compound	system	functional	remark	ΔHr(T = 298 K) [kJ/mol]
gas-phase ligand exchange via proton transfer RhCl(CO)2 + (CH3)2NNH2 → Rh(CH3N(CH3)NH)(CO)2 + HCl	-	CCSD(T)//ωB97X-D3(BJ)	the same calculation in ωB97M-V missed its lab check on transition metals' reaction enthalpies	-34.9
gas-phase reaction RuO4 + cyclo[NHSiH2NHSiH2] → RuO3(cyclo[NSiH2NHSiH2])(OH)	second reactant: a molecular model of a silazane ring of two Si; surface modeled: silicon nitride	PBE0-D3(BJ)//ωB97X-D3(BJ)	not checked against measurements; a structure keeps a stray imaginary mode; a species has a lower, rearranged form	92.0
the gas-phase ligand exchange RhF6 + AlH(CH3)2 → RhHF5 + Al(CH3)2F	-	PW6B95-D3(BJ)//ωB97X-D3(BJ)	not checked against measurements; a species has a lower, rearranged form	-256.3
gas-phase protolysis MoCp(CO)2(NO) + HCl → MoCl(CO)2(NO) + CpH	-	PBE0-D3(BJ)//ωB97X-D3(BJ)	the same calculation in ωB97M-V missed its lab check on transition metals' reaction enthalpies	97.9